Within r²SCAN+U+rVV10, the Cs3W2Cl9(0001) surface (P6_3/mmc, hexagonal) (terminated by Cs over 3 Cl) is found to have a surface energy per unit area of 0.19 J m-2. the selenium(IV) oxide(010) surface (P2_12_12_1, orthorhombic) (terminated by Se over O) was studied in r²SCAN+rVV10, where its surface energy per unit area equals 0.32 J m-2.